{"formula": "a free-standing (210) film of 3 cation layers cut from brookite (Pbca) TiO2", "case": "indexed on a 9.2 × 5.4 × 5.1 Å cell, bare", "xc": "one-shot HSE06 on r2SCAN+rVV10 orbitals and geometries", "remark": "not checked against measurements; these methods wrongly put other TiO2 phases below rutile", "total energy minus that of the bulk rutile (P42/mnm) phase [meV per cation]": 233.7, "E_rel of the parent bulk (ref. bulk rutile, P42/mnm) [meV per cation]": -42.7}